Simulation summary

OsGa [Pm-3m], (210) surface; r2SCAN; E_surf: 2.02 J/m^2